1. a-InGaZnO4 at a low density of 5.53 g/cm³, O atom (bonded to 1 In and 2 Ga; 3.51 Å from the defect) at interstitial H (charge -1; as a hydroxyl; nearest metals Ga at 2.3 Å, Ga at 2.4 Å, Ga at 3.0 Å, Ga at 3.0 Å and Ga at 3.1 Å): HSE06 on r2SCAN geometries (remark: such values missed their lab check; a learned potential made the glass; metals trap two of the electrons, and in HSE06 such forms are almost never as stable as charge +1; includes a lasting rearrangement of the glass) nuclear quadrupole coupling constant C_Q of ¹⁷O -3.69 MHz
2. a-In–Ga–Zn–O with cation ratio In:Ga:Zn = 1:3:2, O atom (bonded to 1 In and 2 Ga at 1.81 to 2.18 Å), defect-free quenched configuration #4: r²SCAN (remark: such values missed their lab check; a learned potential made the glass) nuclear quadrupole coupling constant C_Q of ¹⁷O 5.37 MHz, quadrupolar asymmetry 0.61